Q: What does GGA-PBEsol give for a (010) film of Ta2O5 (about 13 Å thick, with S for the outermost O)?
A: The work function is 4.24 eV.

Q: What does LDA give for a neutral molybdenum vacancy defect (Vac_{Mo}) (next to 2 S, 1 Se and 3 Te) in a sheet of Mo4SeS3Te4 (36-atom cell) (remark: doubtful)?
A: The work function is 5.68 eV.

Task: estimate the GGA-PBE result for a (010)-oriented orthorhombic PtTiSi2 surface in Pmc21, orthorhombic (18.7 Å film).
Answer: work function 4.76 eV

Q: What does GGA-PBEsol give for the (11-20) surface of Pb2TeS in R-3m (6.5 Å film)?
A: The work function is 4.40 eV.